ordered PbSe0.5Te0.5(110) [Pmc2_1], film thickness 9.5 Å / DFT (PBEsol) / average nearest-neighbor distance: 2.969 Å / z_max − z_min of the slab's atomic positions: 6.426 Å / smallest interatomic separation: 2.859 Å
InAlNSb [P3m1], (11-20) surface, 7.8 Å film / DFT (PBEsol) / average nearest-neighbor distance: 2.106 Å / z_max − z_min of the slab's atomic positions: 7.400 Å / smallest interatomic separation: 1.799 Å
NiCo2Si6(10-10) [P-3m1], film thickness 13.1 Å / DFT (PBEsol) / average nearest-neighbor distance: 2.271 Å / z_max − z_min of the slab's atomic positions: 11.86 Å / smallest interatomic separation: 2.247 Å
Sb2Se3 [Pnma], 2D slab, thickness of 2 layers / PBE+D3(BJ) / average nearest-neighbor distance: 2.676 Å / thickness d from the bottommost to the topmost atom: 11.24 Å / mean interlayer distance: 5.968 Å
VTi2C2N(110) [I4mm], film thickness 6.3 Å / DFT (PBEsol) / average nearest-neighbor distance: 2.038 Å / z_max − z_min of the slab's atomic positions: 4.322 Å / smallest interatomic separation: 1.920 Å
Al3Co3Ti2(11-20) [R3m], film thickness 5.5 Å / DFT (PBEsol) / average nearest-neighbor distance: 2.440 Å / z_max − z_min of the slab's atomic positions: 4.397 Å / smallest interatomic separation: 2.231 Å
Sn3PbO8(100) [Cmmm], film thickness 10.2 Å / DFT (PBEsol) / average nearest-neighbor distance: 2.045 Å / z_max − z_min of the slab's atomic positions: 9.530 Å / smallest interatomic separation: 2.000 Å
rocksalt PbTe(001), film thickness 12.9 Å / DFT (PBEsol) / average nearest-neighbor distance: 3.054 Å / z_max − z_min of the slab's atomic positions: 9.762 Å / smallest interatomic separation: 3.035 Å
rutile HfO2(001) [P4_2/mnm], film thickness 6.4 Å / DFT (PBEsol) / average nearest-neighbor distance: 1.954 Å / z_max − z_min of the slab's atomic positions: 4.963 Å / smallest interatomic separation: 1.931 Å
NbW3 [Cmmm], (010) surface, 4.5 Å film / DFT (PBEsol) / average nearest-neighbor distance: 2.593 Å / z_max − z_min of the slab's atomic positions: 2.370 Å / smallest interatomic separation: 2.532 Å
hawleyite (CdS), (110) surface plane, film thickness 6.3 Å / DFT (PBE) / average nearest-neighbor distance: 2.502 Å / z_max − z_min of the slab's atomic positions: 4.437 Å / smallest interatomic separation: 2.476 Å
PdAg3(111) [Pm-3m], film thickness 9.4 Å / DFT (PBE) / average nearest-neighbor distance: 2.844 Å / z_max − z_min of the slab's atomic positions: 7.078 Å / smallest interatomic separation: 2.816 Å
TiNbO4 [Cmmm], (100) surface, 6.6 Å film / DFT (PBEsol) / average nearest-neighbor distance: 1.897 Å / z_max − z_min of the slab's atomic positions: 6.226 Å / smallest interatomic separation: 1.810 Å
GeS2 [P4_2/nmc], 2D slab, thickness of 4 layers / PBE+D3(BJ) / average nearest-neighbor distance: 2.253 Å / thickness d from the bottommost to the topmost atom: 19.21 Å / mean interlayer distance: 5.448 Å
WN(10-10) [P6_3mc], film thickness 10.1 Å / DFT (PBE) / average nearest-neighbor distance: 1.997 Å / z_max − z_min of the slab's atomic positions: 8.766 Å / smallest interatomic separation: 1.961 Å
TiSi [Cmmm], (100) surface, 3.6 Å film / DFT (PBEsol) / average nearest-neighbor distance: 2.654 Å / z_max − z_min of the slab's atomic positions: 2.004 Å / smallest interatomic separation: 2.654 Å
Al2SiO5(001) [Cmcm], film thickness 4.5 Å / DFT (PBEsol) / average nearest-neighbor distance: 1.748 Å / z_max − z_min of the slab's atomic positions: 2.901 Å / smallest interatomic separation: 1.668 Å
InScYN3, (010)-oriented film, slab thickness of about 7 Å, indexed in the ordered cell, Y atoms nearest the surface replaced with Ga / DFT (PBE) / average nearest-neighbor distance: 2.215 Å / thickness d from the bottommost to the topmost atom: 4.665 Å / d_NN between a substituted site and the rest of the film: 2.106 Å
TaNb2Se6 [C2/m], sheet, 2 layers / PBE+D3(BJ) / average nearest-neighbor distance: 2.563 Å / thickness d from the bottommost to the topmost atom: 9.660 Å / mean interlayer distance: 6.133 Å
Pb3S2Se(001) [Immm], film thickness 12.7 Å / DFT (PBEsol) / average nearest-neighbor distance: 2.787 Å / z_max − z_min of the slab's atomic positions: 10.66 Å / smallest interatomic separation: 2.756 Å
ilmenite-type ZnSnO3 [R-3], (10-11) surface, 8.8 Å film / DFT (PBE) / average nearest-neighbor distance: 2.010 Å / z_max − z_min of the slab's atomic positions: 8.770 Å / smallest interatomic separation: 1.930 Å
Hf3TiC4 [P4/mmm], (110) surface, 9.1 Å film / DFT (PBEsol) / average nearest-neighbor distance: 2.200 Å / z_max − z_min of the slab's atomic positions: 6.912 Å / smallest interatomic separation: 2.076 Å
AlB2-type MgB2(11-20) [P6/mmm], film thickness 4.6 Å / DFT (PBE) / average nearest-neighbor distance: 1.914 Å / z_max − z_min of the slab's atomic positions: 3.352 Å / smallest interatomic separation: 1.604 Å
Mo2W5(100) [Fmmm], film thickness 4.8 Å / DFT (PBE) / average nearest-neighbor distance: 2.565 Å / z_max − z_min of the slab's atomic positions: 3.131 Å / smallest interatomic separation: 2.491 Å